DFT results

At the rev-vdW-DF2 level, the reaction Ir(acac)3* → Ir(acac)2* + acac* on Ir(111) precovered with 1.2 acac per nm² (1.61 nm² cell, acac: acetylacetonate) (remark: the barrier may be far too high, as the path may not begin at the reactant's lowest pose; DFT didn't follow the whole path) shows a Ir-O distance in the transition state (breaking bond) of 2.56 Å, a magnitude of the transition state's imaginary frequency (rigid slab) of 87 cm-1, a net Bader charge on the adsorbate in the transition state of -0.41 e and a zero-point correction to the forward barrier of -0.02 eV.